DFT results

[MS-PBEl] rhombohedral Mg4Sn3Se5Te2 (R3m): calculated E_gap = 0.35 eV
[r2SCAN] trigonal ordered Cs0.5K0.5GeAs (P3m1): bulk modulus B = 34 GPa